DFT results

We ran PBEsol on a tungsten-on-cobalt substitution in cubic CoSi (P213) (remark: not checked against measurements) and found that its formation energy relative to the most stable W site in the extreme Co-rich limit, where a native defect has zero formation energy is 2.48 eV, its formation energy relative to the most stable W site in the extreme Si-rich limit, where a native defect has zero formation energy is 0.00 eV and its relative formation energy of W (most stable site = 0) at chemical potentials midway between the two limits is 0.44 eV.

We ran r2SCAN on a tungsten-on-silicon substitution in orthorhombic Si2Ti (Fddd) (with a the shortest axis and c the longest) (remark: not checked against measurements) and found that its formation energy relative to the most stable W site in the extreme Ti-rich limit, where a native defect has zero formation energy is 0.62 eV, its formation energy relative to the most stable W site in the extreme Si-rich limit, where a native defect has zero formation energy is 6.11 eV and its relative formation energy of W (most stable site = 0) at chemical potentials midway between the two limits is 3.36 eV.